First-principles data

| compound | symmetry | theory | result |
|---|---|---|---|
| Ni5HfP | P4/mmm | DFT (r2SCAN) | V_zz(Hf) 1.83 ×10²¹ V/m²; EFG asymmetry parameter η at the Hf site 0.00; modulus of the hafnium nuclear quadrupole coupling e²Qq/h 149 MHz; highest-frequency Hf NQR line 32.0 MHz; V_zz(P) 3.51 ×10²¹ V/m²; EFG asymmetry parameter η at the P site 0.00 |
| Cr3GaZn2Se8 | R-3m | DFT (r2SCAN) | bulk modulus B 76 GPa |